Simulation summary

At the PET-MAD-S 1.6 (machine-learned potential) level, Ga2SeSTe (No. 9) (shear strain of +4.5% between the [010] and [001] directions) shows an energy difference ΔE with respect to the unstrained lattice of 3.931 meV atom⁻¹ and a shear stress τ of 1.018 GPa.
According to DFT (r2SCAN), a sheet of GeBiSbTe4 (isotropic in-plane strain of +1.2%) has an energy difference ΔE with respect to the unstrained lattice of 2.058 meV atom⁻¹ and a mean normal membrane stress (tension positive) of 1.257 N/m.
According to GAM, WAg4O5 (No. 87) (+2% biaxial strain parallel to (001), zero out-of-plane strain) has an energy difference ΔE with respect to the unstrained lattice of 3.700 meV atom⁻¹ and a half-trace of the in-plane stress tensor (compression negative) of 2.306 GPa.
According to SevenNet-0 (machine-learned potential), double perovskite NbLa2LiO6 (-2.4% equibiaxial strain in (001)) has an energy difference ΔE with respect to the unstrained lattice of 7.352 meV atom⁻¹ and a half-trace of the in-plane stress tensor (compression negative) of -3.740 GPa.
According to GFN1-xTB (tight binding), Si4CSn3 (No. 25) (+2% equibiaxial strain in (001)) has an energy difference ΔE with respect to the unstrained lattice of 5.281 meV atom⁻¹ and a half-trace of the in-plane stress tensor (compression negative) of 2.052 GPa.
According to PET-MAD-S 1.6 (machine-learned potential), Cu3CS4 (No. 121) (uniaxial ε_[001] = +1%, ε⊥ = 0) has an energy difference ΔE with respect to the unstrained lattice of 0.648 meV atom⁻¹ and a uniaxial stress (+ tensile, − compressive) of 1.350 GPa.
According to DFT (r2SCAN), Al4Co3 (No. 139) (+1.5% biaxial strain parallel to (001), zero out-of-plane strain) (remark: doubtful) has an energy difference ΔE with respect to the unstrained lattice of 5.457 meV atom⁻¹ and a half-trace of the in-plane stress tensor (compression negative) of 4.578 GPa.
At the PET-OMAD-S (machine-learned potential) level, HfGeO4 (I41/a) (+2.4% biaxial strain in the (110) plane) shows an energy difference ΔE with respect to the unstrained lattice of 12.54 meV atom⁻¹ and a half-trace of the in-plane stress tensor (compression negative) of 7.970 GPa.
According to DFT-PBEsol, Y5CsS8 (No. 12) (-1.2% equibiaxial strain in (001)) has an energy difference ΔE with respect to the unstrained lattice of 2.509 meV atom⁻¹ and a half-trace of the in-plane stress tensor (compression negative) of -1.222 GPa.
According to DFT (r2SCAN), CdZnGe2As4 (I-4) (+1.6% uniaxial strain along [001]) has an energy difference ΔE with respect to the unstrained lattice of 1.167 meV atom⁻¹ and a uniaxial stress (+ tensile, − compressive) of 1.024 GPa.
At the PET-OMAD-S (machine-learned potential) level, Pb2IrCa (No. 63) (-1% equibiaxial strain in (001)) shows an energy difference ΔE with respect to the unstrained lattice of 1.179 meV atom⁻¹ and a half-trace of the in-plane stress tensor (compression negative) of -0.805 GPa.
At the GFN1-xTB (tight binding) level, 1T-platinum disulphide (No. 164) (shear strain of +6.75% between the [11-20] and [0001] directions) (remark: doubtful: it relaxed to a cell whose proportions differ from the given one's by over 8%) shows an energy difference ΔE with respect to the unstrained lattice of -141.7 meV atom⁻¹ and a shear stress τ of 6.117 GPa.
According to PET-MAD-S 1.6 (machine-learned potential), cubic titanium disulphide (No. 227) (ε_[001] = -0.8%, uniaxial) has an energy difference ΔE with respect to the unstrained lattice of 0.271 meV atom⁻¹ and a uniaxial stress (+ tensile, − compressive) of -0.543 GPa.
At the GFN1-xTB (tight binding) level, 413 MAX phase AlTi4N3 (+2.4% biaxial strain parallel to (0001), zero out-of-plane strain) shows an energy difference ΔE with respect to the unstrained lattice of 16.27 meV atom⁻¹ and a half-trace of the in-plane stress tensor (compression negative) of 9.879 GPa.
According to PET-OMAD-S (machine-learned potential), tetragonal tungstia (No. 130) (ε_[001] = -1.5%, uniaxial) has an energy difference ΔE with respect to the unstrained lattice of 1.954 meV atom⁻¹ and a uniaxial stress (+ tensile, − compressive) of -3.195 GPa.
According to DFT (r2SCAN), Pd3Au3In2 (Pmmm) (-1.5% uniaxial strain along [001], other dimensions held) has an energy difference ΔE with respect to the unstrained lattice of 2.277 meV atom⁻¹ and a uniaxial stress (+ tensile, − compressive) of -2.791 GPa.